r2SCAN+rVV10 run on Cl8 H2 Ir1 Rb1 (P-1) finished: mean Bader basin volume V_Bader of Rb = 27.2 Å^3, mean Bader basin volume V_Bader of Ir = 13.4 Å^3, mean Bader basin volume V_Bader of H = 3.3 Å^3, mean Bader basin volume V_Bader of Cl = 28.0 Å^3
r2SCAN run on Sc2Hf2BiSb (I4mm) finished: abs. cross section per particle volume (small sphere in water, 400–700 nm) = 15 μm²/μm³, abs. cross section per particle volume (small sphere in water, 700–1350 nm) = 7.4 μm²/μm³
r2SCAN run on V2Mo6Al (C2/m) finished: real part of the relative permittivity at 633 nm = -1.4, imaginary part of the dielectric constant at a wavelength of 633 nm = 35
r2SCAN run on SrPd3As2 (strontium palladium arsenide) (C2/m) finished: real part of the relative permittivity at 633 nm = -2.5, imaginary part of the dielectric constant at a wavelength of 633 nm = 9.1
r2SCAN run on intermetallic Sc2Mg2Au3 (R-3m) finished: modulus of elasticity in shear = 30.6 GPa, Young's modulus = 81.1 GPa, Poisson ratio (ν) = 0.33, mass density = 8.46 g/cc, B = 77.5 GPa, universal anisotropic index = 0.17
r2SCAN run on Sr3Ir2Ge2 (strontium iridium germanide) (Pbcm) finished: calculated energy gap = 0.00 eV
r2SCAN run on Sr3Rh4Si4 (strontium rhodium silicide) (I-43m) finished: L* (CIELAB colour) = 71, a* = 6, yellowness (b*) = 2, colour coordinate C* (CIELAB) = 7
r2SCAN run on AcGaAlH (actinium gallium aluminum hydride) (P3m1) finished: mean Bader charge on actinium atoms = 1.67 e, mean Bader charge on gallium atoms = -2.12 e, mean Bader charge on aluminum atoms = 1.29 e, mean Bader charge on hydrogen atoms = -0.83 e
r2SCAN+rVV10 run on La4Te2S3 (Cmce) finished: normalized first moment of the occupied Te 5p projected density of states about E_F = -3.37 eV, occupation n_3p per S atom = 4.5, normalized first moment of the occupied S 3p projected density of states about E_F = -4.36 eV
r2SCAN+U+rVV10 run on NaBiMnCl6 (sodium bismuth manganese chloride) (P-31c) finished: NN Mn–Cl separation = 2.54 Å, NN Bi–Cl separation = 2.72 Å, NN Na–Cl separation = 2.81 Å
r2SCAN+rVV10 run on C9H8F7NSi (P-1) finished: distance to the convex hull = 443 meV per atom, energy of cohesion = 4.74 eV per atom, mass density = 1.83 g/cc
r2SCAN run on BaAu3Sn (P4/nmm) finished: NN Au–Sn separation = 2.68 Å, NN Ba–Au separation = 3.57 Å